First-principles data

crystal, space group, system, method, remark, result
C10H4F3NO2S, No. 14, under an applied pressure of 2 GPa, optB88-vdW, doubtful, hole conductivity effective mass (directional harmonic mean) 4.750 m₀
C20H16Br4FeS8Se8, No. 2, ε_biax = -2.4% in the (010) plane, rVV10, doubtful: the cell isn't fully relaxed, cell volume per atom 15.4 Å³/atom
WRuCu, No. 107, -, r²SCAN+rVV10, -, "near-Fermi-level density of states (DOS, window half-width ≈ 0.2 eV) 0.867 states/eV per atom; average Fermi velocity 2.281 10⁵ m/s"
CuWO3F2, No. 11, under an applied pressure of 8 GPa, PBEsol, -, magnetic moment per atom 0.14 μB per atom